Computed values

Q: What does r2SCAN give for Al at the Σ9 (111)/(-1-15)[1-10] asymmetric tilt grain boundary in fcc Cu (substituting for Cu, 1.0 solute atoms per nm²) (remark: a lower structure may exist)?
A: The shortest Al-Cu distance is 2.54 Å, the Bader charge of the Al solute is 1.51 e and the expansion normal to the boundary, relative to the clean one is 0.03 Å.